Simulation summary

crystal & space group & method & mean Ga–neighbor distance (2 nearest neighbors) [Å] & mean Fe–neighbor distance (2 nearest neighbors) [Å] \\
\hline
monoclinic Ba$_{8}$Ga$_{3}$FeSe$_{4}$ & Cm, #8 & r2SCAN meta-GGA & 2.663 & 2.505 \\